Q: What does evGW0@r2SCAN give for AgCuAl2Te4 (I-4) (+3% biaxial strain in the (100) plane)?
A: The computed VBM–CBM gap is 1.87 eV.

Task: estimate the PBEsol result for AgIrCu (#129).
Answer: computed VBM–CBM gap 0.00 eV

Task: estimate the LC-ωPBE result for spinel ZnGa2O4 (Fd-3m) (-1% uniaxial strain along [111]).
Answer: computed VBM–CBM gap 9.90 eV

Task: estimate the HSE06 result for ZrMoN2 (P-6).
Answer: computed VBM–CBM gap 0.00 eV

Task: estimate the DD-PBE0 result for MgAcGeBr (R-3m).
Answer: computed VBM–CBM gap 1.46 eV

Q: What does r²SCAN give for Cu2Al5 (#12)?
A: The computed VBM–CBM gap is 0.00 eV.

Task: estimate the HISS result for Sc6In3PN2 (#12).
Answer: computed VBM–CBM gap 0.00 eV

Q: What does BEEF-vdW give for MoRu4Co (#146)?
A: The computed VBM–CBM gap is 0.00 eV.

Q: What does HSE06 give for SrHfO3 (#74) (in the SrPtO3 lattice)?
A: The computed VBM–CBM gap is 5.73 eV.
Measurements on unstrained SrHfO3 (cubic perovskite, Pm-3m) find a band gap of 6.1 eV.

Q: What does LDA give for CdPbSnS3 (#31)?
A: The computed VBM–CBM gap is 0.61 eV.

Q: What does evGW0@PBEsol give for BeCN2 (#122) (pressure: 12 GPa)?
A: The computed VBM–CBM gap is 6.65 eV.

Q: What does DSH give for scheelite-type BaWO4 (#88) (under biaxial strain of -2% in the (001) plane)?
A: The computed VBM–CBM gap is 8.13 eV.